DFT results

SrTiO₃ with an amorphous structure, reaction Ti-O + H2O → Ti-OH + H-O of one molecule with one Ti-O bond, at one 1.78 Å bond picked as typical, with the attacked Ti bonded to 4 O, and the leaving O to 1 Ti and 3 Sr at angles of 99°, 108° and 133° to the bond / rev-vdW-DF2 on r2SCAN+rVV10 geometries (remark: not checked against measurements; a learned potential made the glass; other bonds change too; the search is unsure in glasses with a metal) / relative energy ΔE of the reactant complex (free gas + empty glass = 0) -0.51 eV
gas-phase reaction SnMeCl3 → SnMeCl2 + Cl / PBE0-D3(BJ) / bond strength as the dissociation enthalpy at T = 298 K 364.1 kJ mol⁻¹ / reaction entropy ΔSr (298 K, 1 bar) 146 J/(mol K)
wurtzite-type GaN with zinc substituted on 12.5% and hafnium on 12.5% of the cation sites, stress-free, one quasi-random Ga36Zn6Hf6N48 cell / r2SCAN meta-GGA (remark: not checked against measurements) / thickness coupling coefficient kt² 5.1 %
amorphous In-Ga-Zn-O (In:Ga:Zn = 2:1:2), Ga atom (bonded to 5 O; 2.75 Å from the defect) at an O vacancy holding one H (charge -1; as H on metal; the missing O was bonded to 1 In, 1 Ga and 2 Zn; nearest metals Ga at 1.5 Å, In at 1.9 Å, Zn at 2.2 Å, In at 3.0 Å and In at 3.6 Å) / r2SCAN meta-GGA (remark: not checked against measurements; a learned potential made the glass; metals trap two of the electrons, and in HSE06 such forms are almost never as stable as charge +1; without the cell's charged background, about 0.2 eV higher per unit of positive charge; with the core hole its sign may differ) / initial-state chemical shift of the Ga 1s binding energy from its mean in the defect-free film 0.07 eV / defect-induced initial-state shift in the Ga 1s binding energy of the same atom 0.33 eV